With HSE06 hybrid DFT, we obtain for Au on Ga's site in wurtzite GaN [P63mc] (charge 0, spin 1, about Cs symmetry, nucleus: Ga with 4 N at 1.94 to 1.95 Å, 3.23 Å from the atom with the most spin) (remark: the ground state is unsure; the isotropic part lacks core polarization) a principal ⁶⁹Ga hyperfine value (smallest in size) of -22.8 MHz, a principal ⁶⁹Ga hyperfine value (middle in size) of -25.8 MHz and a principal ⁶⁹Ga hyperfine value (largest in size) of -26.2 MHz. Calculations on a Fe-for-Ga substitution paired with Li at an interstitial site in β-gallia (charge +1, spin 5/2, on the Ga site with 6 O at a mean 2.00 Å, about C1 symmetry, nucleus: Ga with 4 O at 1.83 to 1.86 Å, 3.3 Å from the atom with the most spin) with HSE06 hybrid DFT (remark: the isotropic part lacks core polarization) yield a principal ⁶⁹Ga hyperfine value (smallest in size) of 4.17 MHz, a principal ⁶⁹Ga hyperfine value (middle in size) of 4.77 MHz and a principal ⁶⁹Ga hyperfine value (largest in size) of 6.88 MHz.